Simulation summary

* zinc-blende Si₀.₅Ge₀.₅, germanium–silicon divacancy, an ordered alloy, charge +1, spin 1/2, about Cs symmetry, nucleus: Ge with 3 Si at 2.38 to 2.40 Å, 6.11 Å from the atom with the most spin: PBEsol on HSE06 geometries (remark: the isotropic part lacks core polarization) ⁷³Ge Fermi contact hyperfine interaction -56.3 MHz, ⁷³Ge axial hyperfine parameter b (defined by A∥ = a + 2b) -9.17 MHz
* diamond-cubic germanium, native Ge interstitial, at the measured lattice, charge +1, spin 1/2, about Cs symmetry, nucleus: Ge with 4 Ge at 2.44 to 2.46 Å, 3.39 Å from the atom with the most spin, mean of 2 alike: PBEsol on HSE06 geometries (remark: this charge is never the stable one; the isotropic part lacks core polarization) ⁷³Ge Fermi contact hyperfine interaction -7.83 MHz, ⁷³Ge axial hyperfine parameter b (defined by A∥ = a + 2b) -0.26 MHz